DFT results

dissociation of adsorbed SiH4 into adsorbed SiH3 and H on F-precovered Rh(111) (11.9 F atoms per nm²), periodic surface cell of 1.01 square nanometres
functional: harmonic transition-state theory on r2SCAN+rVV10//rev-vdW-DF2
remark: the same calculation in rev-vdW-DF2 missed its lab check on clean surfaces' barriers; an adsorbed state may be short-lived; the slab's lower magnetic state isn't used
log₁₀(k_−1/s⁻¹), reverse step, per site with θ = 1 for each reacting adsorbate, T = 300 °C: 13.1

reaction SiH2I2* → SiH2I* + I* on Si-terminated PtSi(011) (axes b < a < c) precovered with 15.8 Si per nm², periodic surface cell of 1.58 square nanometres
functional: harmonic transition-state theory on r2SCAN+rVV10//rev-vdW-DF2
remark: the same calculation in rev-vdW-DF2 missed its lab check on clean surfaces' barriers; the surface itself rearranges; the layer rearranges into a lower form than its reference; the search may have missed a lower arrangement of the layer
log₁₀(k_−1/s⁻¹), reverse step, per site with θ = 1 for each reacting adsorbate, T = 300 °C: -0.9

formation of CN* and H* from HCN* on the Al/Ir-terminated IrAl(110) slab with Al preadsorbed at an areal density of 15.6 nm⁻², periodic surface cell of 1.02 square nanometres
functional: harmonic transition-state theory on RPBE//rev-vdW-DF2
remark: the surface itself rearranges
log₁₀(k_−1/s⁻¹), reverse step, per site with θ = 1 for each reacting adsorbate, T = 300 °C: -2.1

SiH2Cl2* → SiHCl2* + H* on Co-precovered, Si-terminated CoSi2(111) (5.4 Co/nm²), periodic surface cell of 1.12 square nanometres
functional: harmonic transition-state theory on RPBE//rev-vdW-DF2
log₁₀(k_−1/s⁻¹), reverse step, per site with θ = 1 for each reacting adsorbate, T = 300 °C: 12.7
base-10 logarithm of the reactive sticking coefficient at 300 °C: 0.0

reaction SiH2I2* → SiH2I* + I* on Si-terminated IrSi(011) (axes b < a < c) precovered with 2.5 CH2CHCH2 per nm², periodic surface cell of 1.57 square nanometres
functional: harmonic transition-state theory on RPBE//rev-vdW-DF2
remark: the saddle is mainly another motion than the bond's breaking
log₁₀(k_−1/s⁻¹), reverse step, per site with θ = 1 for each reacting adsorbate, T = 300 °C: -8.8

the reaction SiFI3* → SiI3* + F* on Si/Ti-terminated C54-TiSi2(131) (axes a < b < c)
functional: harmonic transition-state theory on optB88-vdW//rev-vdW-DF2
remark: the same calculation in rev-vdW-DF2 missed its lab check on barriers; the path may rise further; it probably has a faster way to split; only an estimate, as no saddle converged
log₁₀(k_−1/s⁻¹), reverse step, per site with θ = 1 for each reacting adsorbate, T = 300 °C: -3.2
base-10 logarithm of the reactive sticking coefficient at 300 °C: 0.0

dissociation step *Mo(CH2CHCH2)(CO)2 → *Mo(CH2CHCH2)(CO) + *CO on the (111) facet of Mo
functional: harmonic transition-state theory on rev-vdW-DF2
remark: this method missed its lab check on barriers; a lower minimum than the products' lies just after the saddle
log₁₀(k_−1/s⁻¹), reverse step, per site with θ = 1 for each reacting adsorbate, T = 300 °C: 11.8

decomposition of SiH2I2* to SiH2I* + I* over silicon-terminated tetragonal MoSi2(112) with preadsorbed molybdenum (19.4 atoms/nm²), periodic surface cell of 1.24 square nanometres
functional: harmonic transition-state theory on rev-vdW-DF2
remark: this method missed its lab check on clean surfaces' barriers; the surface itself rearranges; the layer rearranges into a lower form than its reference; an adsorbed state may be short-lived; the path may rise further; only an estimate, as no saddle converged; may be too fast, as any rise to the separated fragments isn't counted; a reactant or product has no intact minimum; further bonds break past the saddle
log₁₀(k_−1/s⁻¹), reverse step, per site with θ = 1 for each reacting adsorbate, T = 300 °C: -21.6

reaction H2O2* → 2 OH* on Ir(111) precovered with 1.9 hfac per nm², 1.61 nm² cell, hfac: hexafluoroacetylacetonate
functional: harmonic transition-state theory on optB88-vdW//rev-vdW-DF2
remark: the same calculation in rev-vdW-DF2 missed its lab check on clean surfaces' barriers; the layer rearranges into a higher form than its reference, and a lower one may exist; the saddle has no imaginary mode on a rigid slab; the saddle is mainly another motion than the bond's breaking
log₁₀(k_−1/s⁻¹), reverse step, per site with θ = 1 for each reacting adsorbate, T = 300 °C: -7.9

SiI4(ads) → SiI3(ads) + I(ads) on NiSi(010) (Ni/Si termination, b < a < c)
functional: harmonic transition-state theory on r2SCAN+rVV10//rev-vdW-DF2
remark: the same calculation in rev-vdW-DF2 missed its lab check on barriers; an adsorbate has partly split; it probably has a faster way to split; an earlier saddle may be higher; a reactant or product has no intact minimum
log₁₀(k_−1/s⁻¹), reverse step, per site with θ = 1 for each reacting adsorbate, T = 300 °C: 9.6

decomposition of SiH3Cl* to SiH2Cl* + H* over silicon-terminated tetragonal WSi2(112) with preadsorbed tungsten (18.5 atoms/nm²), periodic surface cell of 1.24 square nanometres
functional: harmonic transition-state theory on rev-vdW-DF2
remark: this method missed its lab check on clean surfaces' barriers; an adsorbed state may be short-lived; the surface itself rearranges; the layer rearranges into a higher form than its reference, and a lower one may exist; the layer is metastable; only an estimate, as no saddle converged; may be too fast, as any rise to the separated fragments isn't counted; a reactant or product has no intact minimum
log₁₀(k_−1/s⁻¹), reverse step, per site with θ = 1 for each reacting adsorbate, T = 300 °C: 1.1

*SiI3OH → *SiI3 + *OH on the Si-terminated (110) facet of Mo5Si3
functional: harmonic transition-state theory on optB88-vdW//rev-vdW-DF2
remark: the same calculation in rev-vdW-DF2 missed its lab check on barriers; the path may rise further; only an estimate, as no saddle converged
log₁₀(k_−1/s⁻¹), reverse step, per site with θ = 1 for each reacting adsorbate, T = 300 °C: 2.1
base-10 logarithm of the reactive sticking coefficient at 300 °C: 0.0

reaction SiH4* → SiH3* + H* on Ni-terminated δ-Ni2Si(100) (axes b < a < c) precovered with 2.9 CH2CHCH2 per nm², periodic surface cell of 1.05 square nanometres
functional: harmonic transition-state theory on optB88-vdW//rev-vdW-DF2
remark: the same calculation in rev-vdW-DF2 missed its lab check on clean surfaces' barriers; the layer rearranges into a higher form than its reference, and a lower one may exist; no saddle was found on the path
log₁₀(k_−1/s⁻¹), reverse step, per site with θ = 1 for each reacting adsorbate, T = 300 °C: 12.1
log10(sr) at 300 °C, with sr the reactive sticking coefficient without blocking by the layer: 0.0

NiCl2(ads) → NiCl(ads) + Cl(ads) on NiSi2(111) (Si termination, Si precoverage 15.6 nm⁻²), periodic surface cell of 1.15 square nanometres
functional: harmonic transition-state theory on rev-vdW-DF2
remark: this method missed its lab check on clean surfaces' barriers; an adsorbed state may be short-lived
log₁₀(k_−1/s⁻¹), reverse step, per site with θ = 1 for each reacting adsorbate, T = 300 °C: 8.9

the reaction Si2H6* → SiH3SiH2* + H* on Ru(10-15) precovered with 2.4 Me-amd per nm², 1.69 nm² cell, Me-amd: N,N'-dimethylacetamidinate
functional: harmonic transition-state theory on optB88-vdW//rev-vdW-DF2
remark: the same calculation in rev-vdW-DF2 missed its lab check on clean surfaces' barriers; an adsorbate has partly split; an adsorbed state may be short-lived
log₁₀(k_−1/s⁻¹), reverse step, per site with θ = 1 for each reacting adsorbate, T = 300 °C: 8.2

dissociation of adsorbed SiH2I2 into SiHI2* and H* on the Ru/Si-terminated (110) surface of CsCl-type RuSi at a Cl precoverage of 7.2 nm⁻², periodic surface cell of 0.97 square nanometres
functional: harmonic transition-state theory on optB88-vdW//rev-vdW-DF2
remark: the same calculation in rev-vdW-DF2 missed its lab check on clean surfaces' barriers; the layer rearranges into a higher form than its reference, and a lower one may exist; the surface itself rearranges
log₁₀(k_−1/s⁻¹), reverse step, per site with θ = 1 for each reacting adsorbate, T = 300 °C: 5.7

elementary step H2O(ads) + Cl(ads) → HCl(ads) + OH(ads) on the Al-terminated (10-11) surface of Ni2Al3
functional: harmonic transition-state theory on RPBE//rev-vdW-DF2
log₁₀(k_−1/s⁻¹), reverse step, per site with θ = 1 for each reacting adsorbate, T = 300 °C: 12.9

the reaction SiH2I2* → SiH2I* + I* on Co/Si-terminated CoSi(100) precovered with 3.4 CH2CHCH2 per nm², 1.17 nm² cell
functional: harmonic transition-state theory on optB88-vdW//rev-vdW-DF2
remark: the same calculation in rev-vdW-DF2 missed its lab check on clean surfaces' barriers; the layer rearranges into a higher form than its reference, and a lower one may exist; the barrier may be too high, as the path starts above the reactants' lowest state
log₁₀(k_−1/s⁻¹), reverse step, per site with θ = 1 for each reacting adsorbate, T = 300 °C: -1.2

AlH(CH3)2* → Al(CH3)2* + H* on F-precovered, Al-terminated Al3Ti(110) (15.0 F/nm²), periodic surface cell of 1.4 square nanometres
functional: harmonic transition-state theory on RPBE//rev-vdW-DF2
remark: the surface itself rearranges; the layer has a lower arrangement that the search missed; the saddle has no imaginary mode on a rigid slab; may include a further rebuilding of the surface
log₁₀(k_−1/s⁻¹), reverse step, per site with θ = 1 for each reacting adsorbate, T = 300 °C: -3.2

MoF4(ads) → MoF3(ads) + F(ads) on Mo3Si(110) (Si termination, Si precoverage 17.7 nm⁻²), periodic surface cell of 1.35 square nanometres
functional: harmonic transition-state theory on rev-vdW-DF2
remark: this method missed its lab check on clean surfaces' barriers; an adsorbed state may be short-lived; the surface itself rearranges; the search may have missed a lower arrangement of the layer; no saddle, as the path falls straight to the products
log₁₀(k_−1/s⁻¹), reverse step, per site with θ = 1 for each reacting adsorbate, T = 300 °C: 0.5

the reaction SiH3Cl* → SiH3* + Cl* on Si-terminated NbSi2(10-12) precovered with 7.8 CH3O per nm², 1.53 nm² cell
functional: harmonic transition-state theory on rev-vdW-DF2
remark: this method missed its lab check on clean surfaces' barriers; the surface itself rearranges; the layer rearranges into a higher form than its reference, and a lower one may exist; the saddle has no imaginary mode on a rigid slab; the barrier may be too low, as DFT didn't follow the whole path
log₁₀(k_−1/s⁻¹), reverse step, per site with θ = 1 for each reacting adsorbate, T = 300 °C: 0.1

SiHCl3* → SiHCl2* + Cl* on I-precovered, Si-terminated TaSi2(10-12) (6.5 I/nm²), periodic surface cell of 1.53 square nanometres
functional: harmonic transition-state theory on rev-vdW-DF2
remark: this method missed its lab check on clean surfaces' barriers; the surface itself rearranges; the layer rearranges into a higher form than its reference, and a lower one may exist; an adsorbed state may be short-lived; the search may have missed a lower arrangement of the layer
log₁₀(k_−1/s⁻¹), reverse step, per site with θ = 1 for each reacting adsorbate, T = 300 °C: -1.6

reaction AlH(EtCp)* → AlH* + (EtCp)* on Al-terminated NiAl(100)
functional: harmonic transition-state theory on optB88-vdW//rev-vdW-DF2
remark: the same calculation in rev-vdW-DF2 missed its lab check on barriers; the barrier may be far too high, as the path may not begin at the reactant's lowest pose; no saddle, as the path falls straight to the products
log₁₀(k_−1/s⁻¹), reverse step, per site with θ = 1 for each reacting adsorbate, T = 300 °C: 0.5

CH(ads) → C(ads) + H(ads) on CoAl(110) with Al/Co termination
functional: harmonic transition-state theory on optB88-vdW//rev-vdW-DF2
remark: the same calculation in rev-vdW-DF2 missed its lab check on barriers
log₁₀(k_−1/s⁻¹), reverse step, per site with θ = 1 for each reacting adsorbate, T = 300 °C: 3.9

I-loss step SiHI3* → SiHI2* + I* on the ScSi(010) slab (Sc/Si-terminated, bulk cell edges c < a < b)
functional: harmonic transition-state theory on r2SCAN+rVV10//rev-vdW-DF2
remark: the same calculation in rev-vdW-DF2 missed its lab check on barriers; it probably has a faster way to split; no saddle, as the path falls straight to the products; a reactant or product has no intact minimum
log₁₀(k_−1/s⁻¹), reverse step, per site with θ = 1 for each reacting adsorbate, T = 300 °C: 8.4